At the r2SCAN+rVV10 with HSE06 band edges level, rhombohedral RbSmSe2(0001) grown on hexagonal MoTe2(0001), lattice match 2 (remark: 4f levels left out) shows a valence band offset of the film with respect to the substrate of 0.793 eV and a conduction band offset of the film with respect to the substrate of 2.10 eV.
At the r2SCAN+rVV10 with HSE06 band edges level, cubic KBr(100) grown on tetragonal CuInS2(110), lattice match 2 shows a valence band offset of the film with respect to the substrate of -2.07 eV and a conduction band offset of the film with respect to the substrate of 2.26 eV.
According to r2SCAN+rVV10 with HSE06 band edges, F-43m ZnSe(110) on R-3m Ba3V2O8(01-12) has a valence band offset of the film with respect to the substrate of 2.64 eV and a conduction band offset of the film with respect to the substrate of -0.362 eV.
According to r2SCAN+rVV10 with HSE06 band edges, orthorhombic CaSnO3(001) grown on cubic ZnSe(110) has a valence band offset of the film with respect to the substrate of -2.22 eV and a conduction band offset of the film with respect to the substrate of -0.354 eV.
At the r2SCAN+rVV10 with HSE06 band edges level, Fm-3m Li2Te(111) on R-3c Al2O3(0001) shows a valence band offset of the film with respect to the substrate of 2.36 eV and a conduction band offset of the film with respect to the substrate of -2.91 eV.
At the r2SCAN+rVV10 with HSE06 band edges level, I41/a SrWO4(001) on Pna21 ZnGeN2(010) shows a valence band offset of the film with respect to the substrate of -1.65 eV and a conduction band offset of the film with respect to the substrate of 1.03 eV.
At the r2SCAN+rVV10 with HSE06 band edges level, rhombohedral TlBiS2(0001) grown on cubic GaAs(111)A, lattice match 2 shows a valence band offset of the film with respect to the substrate of -0.0286 eV and a conduction band offset of the film with respect to the substrate of -0.938 eV.
According to r2SCAN+rVV10 with HSE06 band edges, 4H SiC(11-20) grown on pyroxene-type BiGaO3(010) has a valence band offset of the film with respect to the substrate of 1.14 eV and a conduction band offset of the film with respect to the substrate of 1.34 eV.
According to r2SCAN+rVV10 with HSE06 band edges, Fm-3m RbCl(110) on F-43m InSb(110), fit 2 has a valence band offset of the film with respect to the substrate of -3.93 eV and a conduction band offset of the film with respect to the substrate of 2.27 eV.
According to r2SCAN+rVV10 with HSE06 band edges, Ama2 Sr2GeSe4(010) on C2/m As2Te3(001) has a valence band offset of the film with respect to the substrate of -0.771 eV and a conduction band offset of the film with respect to the substrate of 1.20 eV.
At the r2SCAN+rVV10 with HSE06 band edges level, orthorhombic YCuS2(100) grown on cubic GaAs(100) shows a valence band offset of the film with respect to the substrate of -1.50 eV and a conduction band offset of the film with respect to the substrate of -0.159 eV.
According to r2SCAN+rVV10 with HSE06 band edges, rhombohedral RbLuSe2(10-14) grown on rhombohedral Al2O3(0001), lattice match 2 has a valence band offset of the film with respect to the substrate of 2.42 eV and a conduction band offset of the film with respect to the substrate of -3.12 eV.
At the r2SCAN+rVV10 with HSE06 band edges level, tetragonal InGaP2(001) [zincblende (100)] grown on orthorhombic AgCuS(010) shows a valence band offset of the film with respect to the substrate of 0.289 eV and a conduction band offset of the film with respect to the substrate of 0.941 eV.
At the r2SCAN+rVV10 with HSE06 band edges level, cubic GeTe(110) grown on SiO2(110) (I-42d), lattice match 2 shows a valence band offset of the film with respect to the substrate of 4.63 eV and a conduction band offset of the film with respect to the substrate of -2.91 eV.
According to r2SCAN+rVV10 with HSE06 band edges, SiO2(100) (P4_12_12) grown on cation-ordered rock-salt Li3NbO4(110) has a valence band offset of the film with respect to the substrate of -1.08 eV and a conduction band offset of the film with respect to the substrate of 0.991 eV.
According to r2SCAN+rVV10 with HSE06 band edges, trigonal MgBr2(0001) grown on cubic K2Pt(111) has a valence band offset of the film with respect to the substrate of -4.70 eV and a conduction band offset of the film with respect to the substrate of -1.07 eV.